Calculated properties

Calculations on PdGeTe$_4$ [P$\bar{3}$m1] with rev-vdW-DF2 yield a ρ$_{calc}$ of 7.26 g cm⁻³, an energy relative to competing phases of 38 meV atom⁻¹ and a N(E$_F$) of 0.62 per eV per atom.
With revTPSS, we obtain for Nb3Mo3Al2 [R32] a ρ$_{calc}$ of 8.03 g cm⁻³ and a N(E$_F$) of 0.97 per eV per atom.
Calculations on Ca6SnO8 [Fm-3m] with r²SCAN+rVV10 yield a ρ$_{calc}$ of 3.79 g cm⁻³, an energy relative to competing phases of 23 meV atom⁻¹ and a crystal binding energy relative to isolated atoms of 5.66 eV/atom.
Calculations on MgBe$_2$Te$_3$ [Cmc2$_1$] with r²SCAN+rVV10 yield a ρ$_{calc}$ of 4.58 g cm⁻³, an energy relative to competing phases of 34 meV atom⁻¹ and a crystal binding energy relative to isolated atoms of 3.47 eV/atom.
With r²SCAN+rVV10, we obtain for CuGaSeS [Cc] a ρ$_{calc}$ of 5.10 g cm⁻³, an energy relative to competing phases of 4 meV atom⁻¹ and a crystal binding energy relative to isolated atoms of 3.87 eV/atom.
Calculations on TaGe$_2$ (tantalum digermanide) [P6$_2$22] with r2SCAN yield a ρ$_{calc}$ of 11.26 g cm⁻³, a crystal binding energy relative to isolated atoms of 5.44 eV/atom and a N(E$_F$) of 0.39 per eV per atom. As measured, TaGe2 (P6222) has a density of 11.392 g/cm³ (CrSi2 type, X-ray density).
Calculations on NaMo$_3$Se$_3$ [P6$_3$/m] with r²SCAN+rVV10 yield a ρ$_{calc}$ of 6.28 g cm⁻³, an energy relative to competing phases of -31 meV atom⁻¹ and a crystal binding energy relative to isolated atoms of 4.63 eV/atom.
With r²SCAN+rVV10, we obtain for NbSb3O7 [P-1] a ρ$_{calc}$ of 5.39 g cm⁻³, an energy relative to competing phases of 95 meV atom⁻¹ and a crystal binding energy relative to isolated atoms of 5.04 eV/atom.